crystal; system; method; remark; quadrupole coupling C_Q of ¹¹⁵In [MHz]
amorphous InGaZnO4 quenched at 3 K/ps; "In atom (bonded to 6 O; 2.68 Å from the defect) at interstitial H (charge -1; as a hydroxyl; nearest metals Zn at 2.4 Å, Ga at 2.5 Å, In at 2.6 Å, In at 2.7 Å and Zn at 3.0 Å)"; LAK on r²SCAN geometries; "such values missed their lab check, which had only other elements; a learned potential made the glass; it may ionize in a larger cell; metals trap two of the electrons, and in HSE06 such forms are almost never as stable as charge +1; includes a lasting rearrangement of the glass"; 124